DFT results

formula; symmetry; theory; remark; result
triclinic Al5Ga3O16Zn4; P1; HSE; -; computed energy gap 4.1 eV
I-copper tungsten sulfide; -; rev-vdW-DF2; -; computed smallest direct band-gap energy E_g,dir 1.75 eV
Co2Ni3Te; P63/m; r²SCAN; -; "theoretical density 8.60 g/cc; E_compound − E_competing phases 76 meV/atom; cohesive energy of the solid 4.29 eV atom⁻¹; total density of states (TDOS) at E_F 0.56 per eV per atom"
Ca3Ag8BeV16O48; P1; r2SCANh; -; computed energy gap 2.7 eV
In15AlN16; I-43m; r2SCAN+rVV10; -; enthalpy of formation -0.2 eV atom⁻¹
tetragonal B10C10Ca4Th(001) surface; P4/m; r²SCAN; on the Ca4Th side of (001), next to Th; "ΔE‡_diss from CH4(g) (r²SCAN) 0.50 eV; dissociation barrier of adsorbed CH4 (r2SCAN) 0.76 eV; transition-state energy E_TS for dissociative adsorption of CH4 (r²SCAN) 0.50 eV"
monoclinic C18GeSi17(010) surface; Pm; r2SCAN+rVV10; -; "electron affinity (semilocal DFT) 3.40 eV; ionization potential (semilocal DFT) 5.93 eV"
hexagonal Au2CuZr6; P-62m; r²SCAN; -; "theoretical density 9.04 g/cc; E_compound − E_competing phases 90 meV/atom; cohesive energy of the solid 5.25 eV atom⁻¹; total density of states (TDOS) at E_F 1.23 per eV per atom"